## amorphous indium zinc oxide with an atomic In:Zn ratio of 1:1, O atom (bonded to 3 In and 1 Zn; to 4 In without the defect; 3.08 Å from the defect) at an O vacancy (charge +2; the missing O was bonded to 2 In and 2 Zn; nearest metals Zn at 2.1 Å, In at 2.3 Å, Zn at 2.5 Å, In at 3.0 Å and In at 3.6 Å)
LAK on r2SCAN geometries results
remark: such values missed their lab check; a learned potential made the glass; includes a lasting rearrangement of the glass
¹⁷O quadrupolar coupling constant C_Q: 3.22 MHz

## amorphous gallium zinc oxide with an atomic Ga:Zn ratio of 2:1, Ga atom (bonded to 5 O; 3.32 Å from the defect) at an O vacancy holding one H (charge +1; as H on metal; the missing O was bonded to 2 Ga and 2 Zn; nearest metals Ga at 2.2 Å, Zn at 2.4 Å, Ga at 2.4 Å, Zn at 2.6 Å and Ga at 3.5 Å)
HSE06 on r2SCAN geometries results
remark: such values missed their lab check; a learned potential made the glass
⁷¹Ga quadrupolar coupling constant C_Q: -12.4 MHz

## reaction Sc(Me-amd)3* + H* → Sc(Me-amd)2* + HMe-amd* on Sc/Si-terminated ScSi(010) (axes c < a < b), HMe-amd: N,N'-dimethylacetamidine, Me-amd: N,N'-dimethylacetamidinate
r2SCAN+rVV10//rev-vdW-DF2 results
remark: this method puts whole depositions too far uphill
reaction energy E$_{rxn}$, non-interacting separate adsorbates: 0.64 eV

## the first transition state in the aqueous cleavage of the Ge-O bond of Ge(OH)3-OSiH3 (a cluster model of SiGe's oxide) by H3PO4, 4 further explicit waters, etchant at 1 mol/L, associative path; at this point: Ge-O forms
ωB97M-V/SMD//B3LYP-D4 results
WBI(Ge–O_leaving): 0.71
intrinsic atomic orbital (IAO) charge on the Ge center: 1.76 e
intrinsic atomic orbital (IAO) charge of the departing oxygen: -0.99 e
Wiberg bond order (WBO) of the forming germanium–oxygen bond: 0.13

## CoCp2 adsorbed on bare monoclinic HfO2(001), 0.95 intact molecules per nm²
ωB97M-V//r2SCAN+rVV10 results
remark: not checked against measurements; partly dissociated, with a bond stretched by over 18%; the surface is metastable, as it has a lower form; a bond of the surface opens
binding energy to the surface (negative if bound): -1.09 eV

## Ta$_{3}$N$_{5}$ (amorphous), reaction Ta-N + CH3OH → Ta-OCH3 + H-N of one molecule with one Ta-N bond, local geometry of one bond selected for a low transition state: length 1.98 Å, Ta–N–Ta angles involving it 95° and 159°, 5 N nearest neighbours at the attacked Ta, 3 Ta at the leaving N
r2SCAN+rVV10 results
remark: barely checked against measurements; a learned potential made the glass; other bonds change too; probably about 0.2 eV too low, to judge by coupled cluster on molecules; the search is unsure in glasses with a metal; includes the molecule's move from another atom, where it may react more easily; the attacked bond doesn't fully break
activation barrier ΔE‡ referenced to the molecule's most stable precursor state at the bond: 0.53 eV

## amorphous indium zinc oxide with an atomic In:Zn ratio of 1:2, O atom (neighbours Zn at 1.93 Å (which has 3 O), Zn at 2.01 Å (4 O), In at 2.18 Å (6 O), In at 2.20 Å (5 O); 2.59 Å from the defect) at an O vacancy (charge +2; the missing O was bonded to 3 In and 1 Zn; nearest metals In at 2.2 Å, Zn at 2.2 Å, In at 2.5 Å, In at 2.5 Å and Zn at 3.2 Å)
HSE06 on r2SCAN geometries results
remark: such values missed their lab check; a learned potential made the glass; includes a lasting rearrangement of the glass
¹⁷O quadrupolar coupling constant C_Q: 3.48 MHz
EFG asymmetry parameter η: 0.52

## (111)-oriented aluminum with 14.5 × 10¹⁴ fluorine atoms/cm² added to its bare surface, recoil ejection of AlF from the surface, kick along the outward normal to the group AlF as a whole, which has 1 Al-Al and 4 Al-F bonds to the surface and whose Al lies 1.46 Å below the highest atom, 0.83 nm² cell at 0 K, one trajectory after a recoil of 8.315 eV, the departing fragment being the kicked atoms with any ligands that hung on them, less any that have broken away
r2SCAN molecular dynamics results
elevation gain of the departing fragment at 134.68 fs: 3.53 angstrom
elevation gain of the departing fragment at 170.64 fs: 4.02 angstrom
elevation gain of the departing fragment at 222.94 fs: 4.51 angstrom

## dicobalt hexacarbonyl tert-butylacetylene adsorbed on GaN(0001), with OH on three in four of the top Ga atoms and H2O on the rest, 0.95 intact molecules per nm²
r2SCAN+rVV10 results
remark: the slab has an unscreened polarization field; the surface is metastable, as it has a lower form
surface deformation energy: 0.05 eV
deformation energy of the adsorbate: 0.02 eV
interaction energy of the strained adsorbate and surface in the distortion/interaction analysis: -0.98 eV
change in nonlocal dispersion energy on adsorption: -0.69 eV

## clean rutile SnO$_{2}$(110), ordered monolayer of the carboxylic acid C9H18O2 (R-COOH → RCOO* + H*, R = octyl, H* on a surface anion), 1-molecule cell, 2.33 molecules/nm²
rev-vdW-DF2 results
remark: this kind of calculation missed its lab check; sensitive to the slab's thickness; such tilts were far too large
tail tilt angle θ from the surface normal: 67 degrees

## α-AlF$_{3}$(01$\bar{1}$2) (CN = 5 site), reaction Al(OiPr)3* → Al vacancy + Al(OiPr)3(g) at a top Al atom (originally bonded to 5 F), 1.92 nm² surface cell
RPBE//r2SCAN+rVV10 results
remark: not checked against measurements; a state may be metastable
energy cost of releasing the etch product from the surface into the gas phase: 1.78 eV

## gas-phase ion-pair formation e⁻ + MgH(NEt2) → Mg(NEt2)⁺ (rearranged) + H⁻ + e⁻
ωB97M-V//ωB97X-D3(BJ) results
remark: not checked against measurements
thermochemical threshold at 0 K: 8.84 eV

## H-covered diamond(111), reaction SiH3(g) + H* → SiH4(g) (abstraction by a radical) at a surface C atom, 0.88 nm² cell
r2SCAN+rVV10 results
remark: this method missed its lab check on barriers
activation energy from the adsorbed state: 0.55 eV
TS energy vs. separated reactants: 0.37 eV
energy barrier of the reverse surface reaction, from adsorbed products: 0.13 eV
ΔE‡_overall, largest rise from any state to a subsequent one, desorption step included: 0.59 eV

## bare rutile TiO2(110), ordered monolayer of the thiol C6HF5S (R-SH → RS* + H*, R = pentafluorophenyl, H* on a surface anion), 2.61 molecules per nm², 1 per cell
rev-vdW-DF2 results
remark: this kind of calculation missed its lab check; sensitive to the slab's thickness
molecular layer thickness, taken as the vertical distance from the uncoated surface's top atom to the layer's top atom, H not counted: 4.9 angstrom

## reaction AlClI$_{3}$* → AlClI$_{2}$* + I* on Al-terminated D023-ZrAl$_{3}$(110)
harmonic transition-state theory on r2SCAN+rVV10//rev-vdW-DF2 results
remark: the same calculation in rev-vdW-DF2 missed its lab check on barriers; an earlier saddle may be higher
log10(k$_{1}$/s⁻¹), forward step, T = 200 °C: 11.0
log10(k$_{1}$/s⁻¹), forward step, T = 300 °C: 11.3
log10(k$_{1}$/s⁻¹), forward step, T = 400 °C: 11.5
log10 of the reverse rate constant in s⁻¹ at 300 °C, per site at unit coverages: -0.4

## gas-phase dissociation Zr(vinyl)(NMe2)3 → Zr(NMe2)3 + C2H3
B2GP-PLYP-D3(BJ)//ωB97X-D3(BJ) results
remark: not checked against measurements
bond dissociation energy at 0 K: 3.64 eV